Calculated properties

K2LiTa3O9 in Cmmm | r2SCAN | energy of formation: -2.9 eV/atom